DFT results

According to LAK on r2SCAN geometries, an O atom (bonded to 1 In and 3 Zn; 3.67 Å from the defect) at interstitial H (charge -1; as a hydroxyl; nearest metals Ga at 2.3 Å, Zn at 2.4 Å, Zn at 2.7 Å, Ga at 2.8 Å and In at 2.9 Å) in InGaZnO4 (amorphous, low density, 5.53 g/cm³) (remark: such values missed their lab check; a learned potential made the glass; metals trap two of the electrons, and in HSE06 such forms are almost never as stable as charge +1) has a ¹⁷O quadrupolar coupling constant C_Q of -1.21 MHz.